{"compound": "orthorhombic NaCd2AlTe4", "space_group": "Pmn2_1", "method": "DD-RSH-CAM with spin-orbit coupling", "computed lowest direct band-to-band transition energy minus band gap in DD-RSH-CAM [eV]": 0.00}
{"compound": "orthorhombic CdTiO3", "space_group": "Pna2_1", "method": "r²SCANh", "total (electronic + ionic) dielectric constant": 112.9, "observed": "CdTiO3 (orthorhombic distorted perovskite, Pnma): static permittivity = 250 (298 K)"}
{"compound": "orthorhombic Lu3BS6", "space_group": "Cmc2_1", "method": "r²SCAN+D3", "shear elastic modulus [GPa]": 38, "E [GPa]": 97}
{"compound": "orthorhombic HgGe2O5", "space_group": "Pbam", "system": "wavelength: 355, thickness: 2000, diameter: 80, bias: 5, gap: HSE06, bands: semilocal", "method": "HSE06, with r²SCAN's spin-orbit correction", "computed photodiode band gap [eV]": 2.29}